At the ωB97X-D3(BJ) level, gaseous SeCl(OMe)⁺ (doublet, cation of: chloro(methoxo)selenium) shows a r(Se-Cl) of 2.074 Å, a r(Se-O) of 1.693 Å and a Cl-Se-O bond angle of 105 degrees.

According to ωB97X-D3(BJ), gaseous SeCl(NEtMe)⁻ (doublet, in loosely held pieces, anion of: chloro(ethylmethylamido)selenium) has a r(Se-Cl) of 5.838 Å and a r(Se-N) of 1.777 Å.

According to PBE0-D3(BJ), gaseous SeCl(OSiMe3) has a d_Se-Cl (central atom-ligand bond) of 2.165 Å, a d_Se-O (central atom-ligand bond) of 1.762 Å, an IAO partial charge of the central Se atom of 0.54 e and a Bader charge of the central Se atom of 0.82 e.

At the PBE0-D3(BJ) level, gaseous SeCl(OtBu) shows a d_Se-Cl (central atom-ligand bond) of 2.174 Å, a d_Se-O (central atom-ligand bond) of 1.760 Å, an IAO partial charge of the central Se atom of 0.53 e and a Bader charge of the central Se atom of 0.81 e.

According to ωB97X-D3(BJ), gaseous SeCl(SH) (name: chloro(sulfanyl)selenium) has a r(Se-Cl) of 2.169 Å, a r(Se-S) of 2.146 Å and a Cl-Se-S bond angle of 103 degrees.

At the ωB97X-D3(BJ) level, gaseous SeCl⁻ (singlet, anion of: selenium monochloride) shows a r(Se-Cl) of 2.240 Å.

At the ωB97X-D3(BJ) level, gaseous SeCl⁺ (triplet, cation of: selenium monochloride) shows a r(Se-Cl) of 2.017 Å.